Simulation summary

formula	space group	functional	result
La4CoSnSb	Cmcm	r²SCAN	principal EFG component V$_{zz}$ at the Co site -13.3 ×10²¹ V/m²; asymmetry parameter of the electric field gradient at Co 0.00; Co quadrupolar coupling constant C$_{Q}$ (absolute value) 135 MHz; position of the highest-frequency peak in the cobalt NQR spectrum 28.8 MHz; principal EFG component V$_{zz}$ at the Sn site -3.70 ×10²¹ V/m²; asymmetry parameter of the electric field gradient at Sn 0.13
BaIr2In9	P6/mmm	r²SCAN	principal EFG component V$_{zz}$ at the Ba site -0.65 ×10²¹ V/m²; asymmetry parameter of the electric field gradient at Ba 0.00; Ba quadrupolar coupling constant C$_{Q}$ (absolute value) 3.72 MHz; position of the highest-frequency peak in the barium NQR spectrum 1.86 MHz
Hf$_{2}$PdGa	P4/mmm	r²SCAN	principal EFG component V$_{zz}$ at the Hf site 2.24 ×10²¹ V/m²; asymmetry parameter of the electric field gradient at Hf 0.00; Hf quadrupolar coupling constant C$_{Q}$ (absolute value) 183 MHz; position of the highest-frequency peak in the hafnium NQR spectrum 39.1 MHz; principal EFG component V$_{zz}$ at the Pd site -1.39 ×10²¹ V/m²; asymmetry parameter of the electric field gradient at Pd 0.00
K$_{2}$SrCr$_{2}$O$_{8}$	R$\bar{3}$m	r²SCAN	principal EFG component V$_{zz}$ at the K site -2.05 ×10²¹ V/m²; asymmetry parameter of the electric field gradient at K 0.00; K quadrupolar coupling constant C$_{Q}$ (absolute value) 2.99 MHz; position of the highest-frequency peak in the potassium NQR spectrum 1.50 MHz; principal EFG component V$_{zz}$ at the Sr site -11.1 ×10²¹ V/m²; asymmetry parameter of the electric field gradient at Sr 0.00
NiAuBi3	P21/m	r2SCAN+rVV10	principal EFG component V$_{zz}$ at the Ni site -1.74 ×10²¹ V/m²; asymmetry parameter of the electric field gradient at Ni 0.31; Ni quadrupolar coupling constant C$_{Q}$ (absolute value) 6.82 MHz; position of the highest-frequency peak in the nickel NQR spectrum 3.46 MHz
Sc$_{5}$Mg$_{4}$Ti	P4/mmm	r²SCAN	principal EFG component V$_{zz}$ at the Ti site 2.35 ×10²¹ V/m²; asymmetry parameter of the electric field gradient at Ti 0.00; Ti quadrupolar coupling constant C$_{Q}$ (absolute value) 14.0 MHz; position of the highest-frequency peak in the titanium NQR spectrum 3.01 MHz
Cs$_{2}$PbCo$_{3}$F$_{12}$	P$\bar{1}$	r2SCAN+U	principal EFG component V$_{zz}$ at the Cs site -3.05 ×10²¹ V/m²; asymmetry parameter of the electric field gradient at Cs 0.79; Cs quadrupolar coupling constant C$_{Q}$ (absolute value) 0.253 MHz; position of the highest-frequency peak in the cesium NQR spectrum 0.051 MHz; principal EFG component V$_{zz}$ at the Pb site -24.0 ×10²¹ V/m²; asymmetry parameter of the electric field gradient at Pb 0.55
Ba2AgO2F	R-3m	r²SCAN	principal EFG component V$_{zz}$ at the Ag site -23.9 ×10²¹ V/m²; asymmetry parameter of the electric field gradient at Ag 0.00; principal EFG component V$_{zz}$ at the Ba site 21.0 ×10²¹ V/m²; asymmetry parameter of the electric field gradient at Ba 0.00; Ba quadrupolar coupling constant C$_{Q}$ (absolute value) 120 MHz; position of the highest-frequency peak in the barium NQR spectrum 59.8 MHz
Ti$_{5}$VMn$_{6}$	Immm	r²SCAN	principal EFG component V$_{zz}$ at the V site -0.30 ×10²¹ V/m²; asymmetry parameter of the electric field gradient at V 0.13; V quadrupolar coupling constant C$_{Q}$ (absolute value) 0.380 MHz; position of the highest-frequency peak in the vanadium NQR spectrum 0.081 MHz
Hf2ZrC2	R-3m	r²SCAN	principal EFG component V$_{zz}$ at the Hf site 4.87 ×10²¹ V/m²; asymmetry parameter of the electric field gradient at Hf 0.00; Hf quadrupolar coupling constant C$_{Q}$ (absolute value) 397 MHz; position of the highest-frequency peak in the hafnium NQR spectrum 85.1 MHz; principal EFG component V$_{zz}$ at the Zr site -0.36 ×10²¹ V/m²; asymmetry parameter of the electric field gradient at Zr 0.00
CuMnP$_{2}$Se$_{6}$	C2	r2SCAN+rVV10	principal EFG component V$_{zz}$ at the Cu site 3.79 ×10²¹ V/m²; asymmetry parameter of the electric field gradient at Cu 0.01; Cu quadrupolar coupling constant C$_{Q}$ (absolute value) 20.2 MHz; position of the highest-frequency peak in the copper NQR spectrum 10.1 MHz; principal EFG component V$_{zz}$ at the Mn site -1.12 ×10²¹ V/m²; asymmetry parameter of the electric field gradient at Mn 0.45
RuCuZnAl	Pmmm	r²SCAN	principal EFG component V$_{zz}$ at the Ru site 2.30 ×10²¹ V/m²; asymmetry parameter of the electric field gradient at Ru 0.58; Ru quadrupolar coupling constant C$_{Q}$ (absolute value) 25.6 MHz; position of the highest-frequency peak in the ruthenium NQR spectrum 7.26 MHz; principal EFG component V$_{zz}$ at the Cu site 4.87 ×10²¹ V/m²; asymmetry parameter of the electric field gradient at Cu 0.37